Simulation summary

crystal; system; functional; remark; result
clean InN(11-20); reaction Mg (adatom) + In (top layer) → Mg (top layer) + In (adatom) (an adatom's exchange into the top layer), 1.40 nm² cell; r²SCAN+rVV10; not checked against measurements; "activation barrier 0.44 eV; reverse barrier 1.61 eV"
a-Al2O3 with a surface OH coverage of 7.2 per nm²; "reaction C3H4F3S* + H* → CF3C2H4SH at a full inhibitor layer of CF3C2H4SH (bound by CF3C2H4SH + OH* → C3H4SF3* + H2O; 2.7 per nm²), supercell area of 1.11 nm²"; r²SCAN+rVV10; "this method missed its lab check on layers' densities and losses; one patch of a glass that a learned potential made; the slab has a lower form"; "activation barrier 0.24 eV; reaction energy (to the adsorbed products) 0.21 eV; reaction energy (to the separated products) 1.15 eV; desorption energy of the gaseous product 0.94 eV"
methylated amorphous SiO2 (a model of SiOCH), with 2.8 Si-CH3 and 1.4 OH per nm², carrying the product of O-H* + RuCp2 → O-Ru(C5H5)* + CpH; reaction Ru(C5H5)* + H2 → RuH* + CpH, 1.45 nm² cell; r²SCAN+rVV10; "not checked against measurements; a lower path may exist; a spin crossing wasn't calculated; its electronic state is in doubt; one patch of a glass that a learned potential made; the slab may have a lower form"; "activation barrier (from the adsorbed state) 1.45 eV; transition-state energy (relative to the separated reactants) 0.94 eV"
otherwise H-terminated Si(001)-(2×1) with rebonded SB steps; reaction CH3* + H* → CH4(g) (recombinative desorption) at two neighbouring rebonded atoms at a step's foot (Ge-CH3 and Ge-H), surface supercell of 4.73 nm²; HSE06-D3(BJ)//r²SCAN+rVV10; "r2SCAN+rVV10 missed its lab check on barriers; a state with two lone dangling bonds may have a lower, spin-polarized form"; "activation barrier 2.52 eV; reverse barrier (from the adsorbed products) 1.31 eV"